Calculated properties

formula	symmetry	system	functional	remark	surface energy [J/m^2]
(100) Co<sub>3</sub>Fe<sub>4</sub>Pd surface	I4/mmm	5.8 Å thick	PBEsol	-	2.52
(110) In<sub>2</sub>Pd<sub>8</sub>Zn surface	C2/m	11.7 Å thick	r2SCAN+SOC	doubtful: it includes the strain energy of another functional's geometry	1.56
(100) ordered Mg<sub>0.6</sub>Hg<sub>0.4</sub>Se surface	I-4m2	4.3 Å thick	HSE06	-	0.28
(100) Ga<sub>2</sub>MgPtSr surface	Imm2	6.5 Å thick	r2SCAN+SOC	doubtful: it includes the strain energy of another functional's geometry	1.01
(10-10) Ni<sub>3</sub>PdSc<sub>4</sub> surface	R-3m	6.5 Å thick	LDA	doubtful: it includes the strain energy of another functional's geometry	1.94
(101) As<sub>3</sub>Ca<sub>4</sub>La<sub>2</sub>O<sub>2</sub> surface	I4/mmm	8.9 Å thick	PBEsol	-	0.83
(110) CaNbRh<sub>2</sub> surface	P4/mmm	6.7 Å thick	PBEsol	-	1.49
(110) Fe<sub>3</sub>MnNi<sub>2</sub> surface	P4mm	6.0 Å thick	r²SCAN	doubtful: this method may have relaxed the cell to another structure than the given one	2.08
(001) NbO<sub>3</sub>Sr surface	Pnma	8.5 Å thick	MACE-MPA-0 (machine-learned potential)	-	1.08
(110) AgCa<sub>3</sub>Pd<sub>2</sub> surface	P4/mmm	7.5 Å thick	HISS	doubtful: it includes the strain energy of another functional's geometry	0.66
(11-20) N<sub>3</sub>Ta<sub>2</sub>W surface	P-6m2	7.3 Å thick	r²SCAN	-	2.68
TiPtCuAl	F-43m	(110) surface, 4.3 Å film	optB88-vdW	doubtful: it includes the strain energy of another functional's geometry	1.77
CaAuBi2	I4/mmm	(100) surface, 4.7 Å film	PBEsol	-	0.57
(10-10) AlRuZr surface	P-62m	21.0 Å thick	HSE06	doubtful: it includes the strain energy of another functional's geometry	1.86
(110) Cu<sub>2</sub>HgS<sub>2</sub>Se<sub>2</sub>Si surface	Fmm2	8.3 Å thick	r²SCAN	-	0.56
(10-11) Cr<sub>2</sub>Mn surface	P-3m1	9.9 Å thick	PBEsol	-	3.71